Calculated properties

| formula | system | method | remark | ¹⁷O QCC (C_Q) [MHz] | asymmetry parameter η of the electric field gradient tensor |
|---|---|---|---|---|---|
| amorphous InGaZnO4 (cooled at 3 K/ps) | O atom (bonded to 2 In, 1 Ga and 1 Zn at 1.93 to 2.27 Å), defect-free, quenched sample 5 | r2SCAN | such values missed their lab check; a learned potential made the glass | -2.11 | 0.40 |